Simulation summary

Formula  Symmetry  System  Functional  Remark  Result
SrCuGa$_{6}$  P4/mmm, #123  neutral missing Ga atom (next to 5 Ga), 32-atom simulation cell  PBEsol  -  N(E) within ~0.4 eV of E$_{F}$ 0.300 states/eV per atom
Ca8As5P  I-4  neutral Ca vacancy (site 1 of 2), 28-atom cell  WC  -  N(E) within ~0.4 eV of E$_{F}$ 0.495 states/eV per atom
Mo2CrRuN4  P3m1  -  PBEsol  -  N(E) within ~0.4 eV of E$_{F}$ 0.626 states/eV per atom
Ta5WCN5  Pm, no. 6  S substituting for N (S_N) (site 1 of 5), substitution level 1/10  PBEsol  -  N(E) within ~0.4 eV of E$_{F}$ 0.253 states/eV per atom
FeCo$_{8}$Ni$_{3}$  P-31m, #162  neutral Ni-on-Co antisite (next to 8 Co, 1 Fe and 3 Ni), 36-atom simulation cell  PBEsol  -  N(E) within ~0.4 eV of E$_{F}$ 1.098 states/eV per atom; spin polarisation in the vicinity of the Fermi level -57.17 %; total magnetization of the cell 51.43 μB; maximum atom-resolved spin moment 2.479 μB
Y$_{6}$In$_{2}$CO  Fm-3m, #225  neutral missing In atom, 30-atom simulation cell  r²SCAN+rVV10  -  N(E) within ~0.4 eV of E$_{F}$ 0.618 states/eV per atom
Ni$_{2}$AlP  P2$_{1}$/c, #14  -  r²SCAN+rVV10  -  N(E) within ~0.4 eV of E$_{F}$ 0.303 states/eV per atom
Ta$_{3}$RuSe$_{8}$  Cm, #8  -  rVV10  doubtful: it relaxed to a cell whose proportions differ from the given one's by over 8%  N(E) within ~0.4 eV of E$_{F}$ 0.476 states/eV per atom